We ran MACE-MPA-0 (machine-learned potential) on a sheet of Ta2Pt2S6TeSe and found that its ΔE_mix vs. isostructural 2D TaPtS3Se and 2D TaPtS3Te is 3.618 meV per atom.